Computed values

TaSi₂(0001)/rhombohedral InSe(0001) was studied in r2SCAN+rVV10 with HSE06 band edges (remark: this method failed a lab check: a barrier's change between two metals on one substrate), where its electron barrier equals -0.105 eV and its hole barrier equals 1.23 eV. TiN(100)/RuSb₂(101) was studied in r2SCAN+rVV10 with HSE06 band edges (remark: this method failed a lab check: a barrier's change between two metals on one substrate), where its electron barrier equals 0.367 eV and its hole barrier equals 0.155 eV. Within r2SCAN+rVV10 with HSE06 band edges, YbPd(110)/cubic CdS(110) (remark: this method failed a lab check: a barrier's change between two metals on one substrate) is found to have an electron barrier of -0.0454 eV and a hole barrier of 2.16 eV. Within r2SCAN+rVV10 with HSE06 band edges, Sb₂Te(0001)/WSe₂(0001) (remark: this method failed a lab check: a barrier's change between two metals on one substrate) is found to have an electron barrier of 0.578 eV and a hole barrier of 0.838 eV.